First-principles data

## MgCdSi2As4 (I-4, No. 82)
r2SCAN results
formation energy per atom: -0.3 eV per atom

## Sc4CoZn3 (P4/mmm)
r2SCAN results
formation energy per atom: -0.4 eV per atom

## LiCdGe (P-6m2, No. 187)
r2SCAN results
formation energy per atom: -0.2 eV per atom

## LaZrIr (P4/nmm, No. 129)
r2SCAN+D4 results
formation energy per atom: -0.7 eV per atom

## Mn3Au5 (C2/m, No. 12)
r2SCAN results
formation energy per atom: -0.3 eV per atom

## SrSn2O5 (Pbam, No. 55)
r2SCAN results
formation energy per atom: -2.2 eV per atom

## Hf2Pd3P3 (Pnma, No. 62)
PBEsol results
formation energy per atom: -0.9 eV per atom

## BiGeTe3 (P-31m, No. 162)
r2SCAN+D4 results
formation energy per atom: -0.2 eV per atom

## Sc5HfN4 (C2/m, No. 12)
r2SCAN results
formation energy per atom: -1.7 eV per atom

## YZrSn (I4/mmm, No. 139)
r2SCAN results
formation energy per atom: -0.7 eV per atom

## NaLaSe4 (P4/nbm, No. 125)
r2SCAN+rVV10 results
formation energy per atom: -1.3 eV per atom

## Hf3WN6 (Cmc21)
r2SCAN results
formation energy per atom: -1.4 eV per atom

## Ti3C2 (P-3m1, No. 164)
r2SCAN results
formation energy per atom: -0.8 eV per atom

## K2CdO2 (Pbcn, No. 60)
HSE06 results
formation energy per atom: -1.1 eV per atom

## Ca3MoO6 (P2_1/c, No. 14)
r2SCAN+rVV10 results
formation energy per atom: -3.0 eV per atom

## LaIrGeSi2 (I4mm, No. 107)
r2SCAN results
formation energy per atom: -0.9 eV per atom